Simulation summary

Crystal, System, Method, Remark, Result
CH4 adsorbed on α-quartz SiO2(0001) with 9.7 geminal silanols per nm², "coverage 0.70 per nm², intact", r²SCAN+rVV10, this method missed its lab check, "adsorption energy, negative when adsorption is favourable -0.16 eV"
SiH3N(C(CH3)(NCH3))(CH3) on Si-terminated CoSi2(111), -, optB88-vdW//rev-vdW-DF2, the same calculation in rev-vdW-DF2 missed its lab check, "surface binding energy of the adsorbate, Eb (negative if bound) -1.17 eV; formation energy ΔEf with respect to gaseous CH4, NH3, SiH4 and H2 3.01 eV"